First-principles data

Task: estimate the PBEsol+D3(BJ) result for the (100) surface of NaBeP (P4/nmm) (13.1 Å film).
Answer: ionization potential (IP) 3.68 eV

Q: What does PBEsol give for the NdRbS2 (11-20) surface (R-3m) (4.1 Å slab)?
A: The ionization potential (IP) is 3.91 eV.

Task: estimate the sX-LDA result for the PbSe (11-20) surface (P63/mmc) (4.2 Å slab).
Answer: ionization potential (IP) 5.28 eV

Q: What does MS2 give for the AcHO2 (100) surface (P21) (12.7 Å slab)?
A: The ionization potential (IP) is 4.55 eV.

Task: estimate the HSE06 result for the CuCs5Sb2 (11-20) surface (R-3m) (6.3 Å slab).
Answer: ionization potential (IP) 1.72 eV

Q: What does HSE06 give for the M-TaYO4 (110) surface (4.7 Å slab)?
A: The ionization potential (IP) is 7.36 eV.

Task: estimate the r2SCAN result for the RaAs2O6 (10-11) surface (P-31m) (3.5 Å slab).
Answer: ionization potential (IP) 6.93 eV

Q: What does r2SCAN give for the MoCaO4 (110) surface (I41/amd) (5.2 Å slab)?
A: The ionization potential (IP) is 7.93 eV.

Q: What does HSE06 give for a (110) film of MnSc2Mg2S6 (about 10 Å thick, orientation given in the ordered crystal's axes, with tellurium in place of the outermost sulfur)?
A: The ionization potential (IP) is 6.04 eV.

Task: estimate the optB86b-vdW result for a sheet of SnGeS3 (P21/c) (2-layer slab).
Answer: ionization potential (IP) 5.63 eV

Task: estimate the HSE06 result for the SnZnBa2 (010) surface (P21/m) (12.0 Å slab).
Answer: ionization potential (IP) 2.69 eV

Q: What does HSE06 give for a bromine atom occupying an iodine lattice site (next to 2 Mg and 1 Sr) in a sheet of Mg2SrI6 (1 out of 18)?
A: The ionization potential (IP) is 7.19 eV.